Compound & System & Method & Remark & Result \\
\hline
In dangling bond (backed by two As and two O) with added Cl near the interface of Al2O3 on In-terminated InAs(001) & 1.0 Å below interface 1 on the InAs side, top Al$_2$O$_3$/cation-terminated InAs(001) interface & HISS & one site in one model; the site was built around H, so may be tight; a lower structure may be missing; the passivant also bonds to other atoms; includes a wider rearrangement of the stack; not checked against measurements & energy cost of removing the bound Cl as a free atom with the Fermi energy at the valence band edge E$_v$ of InAs 0.62 eV; chlorine binding energy referenced to the isolated atom (Fermi energy at the center of the InAs bandgap, positive if favorable) 0.90 eV; energy released on binding a free Cl atom with the Fermi level at the bottom of the InAs conduction band 1.17 eV \\
V_O + Cl near the HfSiO$_4$/Si(001) interface & 0.4 Å into amorphous HfSiO$_4$ from interface 1, the upper Si(001) face against HfSiO$_4$ & HISS & one site in one model; a lower structure may be missing; not checked against measurements & binding energy E$_b$ with respect to a free Cl atom (E$_F$ at the Si VBM, E$_b$ > 0 if bound) 3.08 eV \\
a C dangling bond (backed by three Si, a C adatom over a second-layer C) with added Cl near the interface of SiO2 on the polar faces of 4H-SiC & 0.4 Å into the amorphous SiO2 from interface 1, the Si face, (0001), of 4H-SiC against SiO2 & r2SCAN meta-GGA & one site in one model; the site was built around H, so may be tight; a lower structure may be missing; the passivant also bonds to other atoms; the defect moves or rebonds away from this site; not checked against measurements & binding energy relative to an isolated Cl atom (positive if bound) with the Fermi level at the 4H-SiC valence band maximum 2.02 eV \\
Si2N2O on Si(001) & Si dangling bond (backed by three Si, a centre of the Pb family) with added Cl near the interface, 0.9 Å into the Si from interface 1 & HSE06 hybrid DFT & one site in one model; the site was built around H, so may be tight; a lower structure may be missing; not checked against measurements & energy released on binding a free Cl atom, with the defect in charge state 0 both before and after 2.65 eV; binding energy E$_b$ with respect to a free Cl atom (E$_F$ at the Si VBM, E$_b$ > 0 if bound) 2.53 eV; energy gained on binding a free chlorine atom when the Fermi level lies at silicon mid-gap 2.65 eV; binding energy relative to an isolated Cl atom with the Fermi level at the Si conduction band minimum (positive = bound) 2.63 eV \\